Calculated properties

We ran DFT-r2SCAN on Ti₂BiNaO₆ (No. 25) and found that its formation energy is -2.66 eV atom⁻¹.
When SnZn₃ (No. 166) is calculated with DFT-PBEsol, the formation energy is 0.14 eV atom⁻¹.
When In₂SbTe (No. 123) is calculated with PET-OMAD-S (machine-learned potential), the formation energy is -0.16 eV atom⁻¹.
We ran DFT-HSE06 on ScCu4In (F-43m) (remark: doubtful: it includes the strain energy of another functional's geometry) and found that its formation energy is -0.31 eV atom⁻¹.